1. a-InGaZnO4, O atom (bonded to 3 Ga; to 2 Ga and 1 Zn without the defect; 1.88 Å from the defect) at an O vacancy (charge 0; the missing O was bonded to 2 Ga and 1 Zn; nearest metals Ga at 1.1 Å, Zn at 2.1 Å, Ga at 2.8 Å, Ga at 3.0 Å and Ga at 3.2 Å): LAK on r2SCAN geometries (remark: such values missed their lab check; a learned potential made the glass; the sign means little, as η is near 1) quadrupole coupling C_Q of ¹⁷O 4.99 MHz